First-principles data

When a neutral sulfur monovacancy (VS) (next to 4 Zn) in rhombohedral MgZn₃S₂Se₂ [R3m, rhombohedral] (relative to the pure elements, supercell of 32 atoms) is calculated with HSE (remark: doubtful: it includes the strain energy of another functional's geometry), the formation enthalpy is 3.85 eV.

When a neutral sulfur monovacancy (VS) (site 3 of 6) in trigonal CdZn₃S₃Se [P3m1, trigonal] (relative to the pure elements, supercell of 48 atoms) is calculated with r2SCAN+D4, the formation enthalpy is 3.90 eV.

When a neutral tin monovacancy (VSn) (site 1 of 5) in tetragonal Ca₃LaSn₁₂ [P4/mmm, tetragonal] (relative to the pure elements, supercell of 32 atoms) is calculated with GGA-PBEsol, the formation enthalpy is 0.99 eV.

We ran LDA on a neutral gallium monovacancy (VGa) (site 1 of 2) in monoclinic In₄Ga₃AlP₈ [Cm, monoclinic] (relative to the pure elements, supercell of 32 atoms) (remark: doubtful: it includes the strain energy of another functional's geometry) and found that its formation enthalpy is 4.26 eV.

When a neutral Si vacancy (6-fold site) in Hf2ZrNi4Si4 [C2/m] (33-atom cell, from the pure elements) is calculated with SevenNet-0 (machine-learned potential) (remark: doubtful: a label or description may not fit the structure that was computed), the formation enthalpy is 2.58 eV.

We ran HSE on neutral interstitial phosphorus (Pᵢ) in orthorhombic ZrNiSi [Pnma, orthorhombic] (relative to the pure elements, supercell of 24 atoms) (remark: doubtful: it includes the strain energy of another functional's geometry) and found that its formation enthalpy is 1.24 eV.

We ran GGA-PBEsol on a neutral Cr interstitial in CrCdO6I [P312] (27-atom cell, from the pure elements) (remark: not the ground state) and found that its formation enthalpy is -2.60 eV.

We ran MACE-MPA-0 (machine-learned potential) on a neutral indium monovacancy (VIn) in rhombohedral Hf₃Rh₄In [R3̄m, rhombohedral] (relative to the pure elements, supercell of 32 atoms) and found that its formation enthalpy is 1.75 eV.

When a neutral silicon monovacancy (VSi) (site 1 of 6) in monoclinic SnSi₃Ge₄ [Pm, monoclinic] (relative to the pure elements, supercell of 32 atoms) is calculated with TPSS (remark: doubtful: it includes the strain energy of another functional's geometry), the formation enthalpy is 1.60 eV.

When a neutral zinc monovacancy (VZn) in tetragonal HfNbZn₂ [P4/mmm, tetragonal] (relative to the pure elements, supercell of 32 atoms) is calculated with vdW-DF-C09 (remark: doubtful: it includes the strain energy of another functional's geometry), the formation enthalpy is 2.78 eV.

We ran optB88-vdW on a neutral Si-on-Au antisite (8-fold site) in CaAu6Si2 [P4/mmm] (36-atom cell, from the pure elements) (remark: doubtful: it includes the strain energy of another functional's geometry) and found that its formation enthalpy is 0.79 eV.

When neutral interstitial tin (Snᵢ) in tetragonal Zn₂SnSe₄ [P4̄2m, tetragonal] (relative to the pure elements, supercell of 28 atoms) is calculated with GGA-PBEsol, the formation enthalpy is 1.77 eV.

When a neutral carbon monovacancy (v_C) (next to 6 Nb) in trigonal VNbCSn [P3̄m1, trigonal] (relative to the pure elements, supercell of 32 atoms) is calculated with HSE (remark: doubtful: it includes the strain energy of another functional's geometry), the formation enthalpy is 2.16 eV.

When a neutral lead antisite on the sulfur site (PbS) in trigonal MgPb₂SSe₂ [P3m1, trigonal] (relative to the pure elements, supercell of 24 atoms) is calculated with r²SCAN, the formation enthalpy is 3.86 eV.

We ran r²SCAN on a neutral scandium monovacancy (VSc) (site 2 of 6) in orthorhombic YSc₆GaN₈ [Pmm2, orthorhombic] (relative to the pure elements, supercell of 32 atoms) and found that its formation enthalpy is 9.99 eV.

We ran HSE on a neutral arsenic antisite on the indium site (AsIn) (site 2 of 4) in monoclinic In₂Ga₂PAs₃ [Pm, monoclinic] (relative to the pure elements, supercell of 32 atoms) (remark: doubtful: it includes the strain energy of another functional's geometry) and found that its formation enthalpy is 2.16 eV.

We ran r²SCAN on a neutral cadmium monovacancy (VCd) (site 8 of 8) in trigonal Cd₈SSe₇ [P3m1, trigonal] (relative to the pure elements, supercell of 48 atoms) and found that its formation enthalpy is 4.35 eV.

We ran HSE on neutral interstitial copper (Cuᵢ) in monoclinic LaSe₂ [C2/m, monoclinic] (24-atom host supercell, Se-rich regime) (remark: doubtful: it includes the strain energy of another functional's geometry) and found that its formation enthalpy is 1.82 eV.

When neutral interstitial gallium (Gaᵢ) in monoclinic Pt₂GaSi [P2₁/m, monoclinic] (relative to the pure elements, supercell of 32 atoms) is calculated with rev-vdW-DF2 (remark: doubtful: it includes the strain energy of another functional's geometry), the formation enthalpy is 2.98 eV.

When a neutral zinc antisite on the gallium site (ZnGa) in trigonal Sc₃Zn₂Ga [P3̄m1, trigonal] (relative to the pure elements, supercell of 36 atoms) is calculated with GGA-PBEsol, the formation enthalpy is 0.65 eV.

We ran PET-OMat-S (machine-learned potential) on a neutral silicon monovacancy (VSi) (site 3 of 3) in monoclinic Si₃CSn₂ [Cm, monoclinic] (relative to the pure elements, supercell of 36 atoms) and found that its formation enthalpy is 2.59 eV.

When a neutral molybdenum antisite on the tantalum site (MoTa) (site 2 of 2) in orthorhombic Ta₃Mo₅ [Cmmm, orthorhombic] (32-atom host supercell, Mo-rich regime) is calculated with r²SCAN, the formation enthalpy is -0.14 eV.

We ran SevenNet-l3i5 (machine-learned potential) on a neutral zirconium monovacancy (VZr) in rhombohedral Sc₂PbZrO₆ [R3, rhombohedral] (relative to the pure elements, supercell of 70 atoms) (remark: doubtful) and found that its formation enthalpy is 10.36 eV.

When a neutral arsenic antisite on the gallium site (AsGa) (site 1 of 5) in orthorhombic Ga₅AlAs₂Sb₄ [Pmm2, orthorhombic] (relative to the pure elements, supercell of 24 atoms) is calculated with SevenNet-0 (machine-learned potential), the formation enthalpy is 1.10 eV.